DFT results

4H-carborundum [#186], complex formed by the nitrogen interstitial and the nitrogen interstitial (Nᵢ–Nᵢ), 4H polytype, charge -1, spin 1/2, about C1 symmetry, nucleus: Si with 4 C at 1.85 to 1.90 Å, 2.52 Å from the atom with the most spin; r2SCAN on HSE06 geometries (remark: this charge is never the stable one); ∫(ρ↑ − ρ↓) dV over the atom's Voronoi cell 0.058 electrons
diamond cubic elemental silicon, complex formed by substitutional aluminum and the vacancy (AlSi–VSi), charge 0, spin 1/2, about C2h symmetry, nucleus: Si with 4 Si at 2.34 to 2.36 Å, 2.36 Å from the atom with the most spin, mean of 4 alike; DD-PBE0 on HSE06 geometries (remark: sensitive to the k-mesh); ∫(ρ↑ − ρ↓) dV over the atom's Voronoi cell 0.018 electrons